{"compound": "amorphous SiO2 surface model (OH coverage = 4.1 nm⁻²)", "system": "band of the Si-O stretch of O bonded to Hf and Si (mixed with the Si-O stretch of OH bonded to Si; motion of the slab's own bonds; one mode per cell) at the reacting site before the step O-H* + O-Hf(C5H5)(NMe2)2* → (O)2Hf(C5H5)(NMe2)* + HNMe2 (earlier: HfCp(NMe2)3 binds at O-H and loses NMe2 as HNMe2), 1.5 nm² cell", "method": "r2SCAN+rVV10", "remark": "one small patch, and a learned potential made the glass", "mean internuclear distance r of the bonds taking part in the stretch [Å]": 1.613, "k_∥ (Cartesian, interatomic, along the bond) [eV/Å²]": 26.0, "weight of the assigned motion in the band [%]": 42}
{"compound": "otherwise H-terminated Si(110)", "system": "band of the Si-H stretch of SiH2 bonded to Cl and Ge (2 modes per cell) at the reacting site before the step SiH2Cl* → SiH* + HCl(g) (at two bonded surface atoms (Ge-SiH2Cl and Ge-H)), 1.3 nm² cell", "method": "rev-vdW-DF2", "mean internuclear distance r of the bonds taking part in the stretch [Å]": 1.493}
{"compound": "bare AlN(10-10)", "system": "band of the antisymmetric Si-C stretch of CH3 bonded to Si (mixed with the rock of CH3 bonded to Si; one mode per cell) at the reacting site after the step SiMe3(NMe2) → SiMe3* + NMe2*, 0.9 nm² cell", "method": "rev-vdW-DF2", "remark": "the product may have lower forms", "mean internuclear distance r of the bonds taking part in the stretch [Å]": 1.879}
{"compound": "hydroxylated monoclinic HfO2(-111) with terminal and bridging OH densities of 2.3 and 2.3 nm⁻² respectively", "system": "band of the O-H stretch of OH bonded to two Hf (the lower in wavenumber of 2 such; one mode per cell) at the reacting site after the step O-HfCl3* + H2O → O-HfCl2(OH)* + HCl (earlier: HfCl4 binds at O-H and loses Cl as HCl), 1.3 nm² cell", "method": "GGA-PBEsol", "remark": "the product may have lower forms", "mean internuclear distance r of the bonds taking part in the stretch [Å]": 0.980}
{"compound": "hydroxylated α-Al2O3(0001), with 15.3 bridging OH per nm²", "system": "band of the symmetric C-H stretch of CH3 bonded to C (2 modes per cell) at the reacting site after the step O-H* + Hf(MeCp)2Me(OMe) → O-Hf(MeCp)2(OMe)* + CH4, 1.4 nm² cell", "method": "rev-vdW-DF2", "remark": "the product may have lower forms", "mean internuclear distance r of the bonds taking part in the stretch [Å]": 1.104}
{"compound": "NH2/NH-terminated β-Si3N4(0001) (6.0 NH2 nm⁻², 6.0 NH nm⁻²)", "system": "band of the antisymmetric Si-N stretch of NH bonded to two Si (one mode per cell) at the reacting site after the step N-H* + SiMe2(NMe2)2 → N-SiMe(NMe2)2* + CH4, 1.5 nm² cell", "method": "r2SCAN+rVV10", "remark": "the product may have lower forms", "mean internuclear distance r of the bonds taking part in the stretch [Å]": 1.728, "k_∥ (Cartesian, interatomic, along the bond) [eV/Å²]": 18.3, "weight of the assigned motion in the band [%]": 64}
{"compound": "(2×1)-reconstructed Si0.5Ge0.5(100) surface with each dimer atom capped by a single H", "system": "band of the Si-H stretch of SiH bonded to two Ge and Si (mixed with the Si-H stretch of SiH bonded to three Ge; 2 modes per cell) at the reacting site before the step Si-H* + Hf(NMe2)4 → Si-Hf(NMe2)3* + HNMe2, 1.2 nm² cell", "method": "GGA-PBEsol", "remark": "one random arrangement of the alloy", "mean internuclear distance r of the bonds taking part in the stretch [Å]": 1.507}
{"compound": "bare Cu(111)", "system": "band of the N-C stretch of C bonded to two C and N (mixed with the skeletal bend at C bonded to two C and N; C-C stretch of CH bonded to two C; one mode per cell) at the reacting site after the step aniline → NHPh* + H* (aniline dissociates at a bond to H), 0.9 nm² cell", "method": "r2SCAN+rVV10", "remark": "the product may have lower forms", "mean internuclear distance r of the bonds taking part in the stretch [Å]": 1.404, "k_∥ (Cartesian, interatomic, along the bond) [eV/Å²]": 23.3, "weight of the assigned motion in the band [%]": 40}
{"compound": "Ge(111) with each topmost Ge atom capped by a single H", "system": "band of the symmetric Hf-Cl stretch of Cl bonded to Hf (one mode per cell) at the reacting site after the step Ge-H* + HfCl4 → Ge-HfCl3* + HCl, 1.2 nm² cell", "method": "rev-vdW-DF2", "remark": "the product may have lower forms", "mean internuclear distance r of the bonds taking part in the stretch [Å]": 2.308}